Computed values

freestanding anatase-phase (I41/amd) TiO2 nanosheet with (110) faces and 13 cation layers, unpassivated
functional: r2SCAN+rVV10
remark: not checked against measurements
average bond length of 2-fold coordinated surface O: 1.85 angstrom
mean QTAIM charge of surface O with 2 nearest-neighbour cations: -1.08 e
average bond length of 3-fold coordinated surface O: 1.95 angstrom
mean QTAIM charge of surface O with 3 nearest-neighbour cations: -1.17 e

monolayer AlS in the GaSe structure on polar monolayer α-In2Se3, 2×2 on √3×√3 cells, rotated by 30°, the polar layer strained to fit, the polar layer's dipole away from GaSe-type AlS, which lies on its sixfold side
functional: HSE06-D3(BJ) on r2SCAN+rVV10 geometries
remark: not checked against measurements
electrostatic potential jump across the slab, top minus bottom vacuum: -1.269 V

Al(CH3)3Br(a) + MoO2Br(a) → Al(CH3)2Br(a) + MoO2(CH3)Br(a) on a Mo(110) surface
functional: r2SCAN+rVV10//rev-vdW-DF2
remark: the same calculation in rev-vdW-DF2 missed its lab check; an adsorbate has partly split; a pose with a barely broken bond is lower; the path may rise further; only an estimate, as no saddle converged; a reactant or product has no intact minimum; further bonds break past the saddle
transition-state energy relative to the separately adsorbed reactants: 1.12 eV

a single Pd adatom on Pd(111)
functional: PBEsol
nearest-neighbour distance to Pd at the saddle point for the most facile hop: 2.49 angstrom
perpendicular height at the transition state for the most favourable hop, referenced to the clean surface's highest atom: 1.92 angstrom
Bader partial charge at the lowest-barrier hop's transition state: 0.04 e
adatom spin moment magnitude (Hirshfeld) at the lowest-barrier hopping saddle point: 0.00 μ_B

interstitial H in amorphous Ga-Zn oxide (Ga:Zn = 1:2), 156-atom sample no. 7
functional: HSE06 (relaxed in HSE06)
remark: a learned potential made the glass; not checked against measurements; the RPA puts such levels lower in energy
thermodynamic transition level (+1/-1) below EC (most favorable site per charge state, only hydride configurations at q = -1): -0.47 eV
E_CBM − ε(+1/-1), each charge state in its own ground-state site: -0.46 eV

lone platinum (Pt) atom on free-standing monolayer h-BN with a six-atom vacancy (one ring) singly H-terminated at each of 6 rim atoms, as adsorbed
functional: r2SCAN+rVV10
QB(Pt): -0.09 e
Hirshfeld moment on Pt: 0.00 μ_B
spin moment of the whole cell (N↑ − N↓): 0 μ_B
nearest-neighbour Pt–N distance: 2.00 angstrom
nearest-neighbour Pt–B distance: 2.22 angstrom

the gas-phase dissociation SeHI → SeH + I
functional: CCSD(T)//ωB97X-D3(BJ)
remark: not checked against measurements
D_0: 1.66 eV

gas-phase reaction Ge(dmamp)2 + HF → GeF(dmamp) + Hdmamp, dmamp: 1-dimethylamino-2-methyl-2-propoxo
functional: transition-state theory on ωB97M-V//PBE0-D3(BJ)
remark: not checked against measurements; the reactants first form a complex; the barrier from the reactants' complex may be much higher
base-10 logarithm of the per-molecule reaction rate in s⁻¹ at 200 °C and p(co-reactant) = 100 Pa: 2.5
base-10 logarithm of the per-molecule reaction rate in s⁻¹ at 300 °C and p(co-reactant) = 100 Pa: 2.4
base-10 logarithm of the per-molecule reaction rate in s⁻¹ at 400 °C and p(co-reactant) = 100 Pa: 2.4

the gas-phase dissociative electron attachment e⁻ + BH(OH)2 → BH(OH) + OH⁻
functional: B2GP-PLYP-D3(BJ)//ωB97X-D3(BJ)
remark: not checked against measurements
0 K thermochemical threshold energy: 4.57 eV

(Li, B)-codoped w-ZnO with Li on 25% and B on 25% of cation sites, fully relaxed, single Zn24Li12B12O48 SQS
functional: r2SCAN
remark: not checked against measurements
cell length a: 3.076 angstrom
c-axis lattice constant: 4.955 angstrom

gas-phase dissociative electron attachment e⁻ + HfCp2Br2 → HfCp2Br + Br⁻
functional: ωB97M-V//ωB97X-D3(BJ)
remark: not checked against measurements
0 K thermochemical threshold energy: 0.67 eV

reaction PtF4(g) + e⁻ → PtF3⁻(g) + F(g)
functional: r2SCAN-D4//ωB97X-D3(BJ)
remark: not checked against measurements
0 K thermochemical threshold energy: 0.11 eV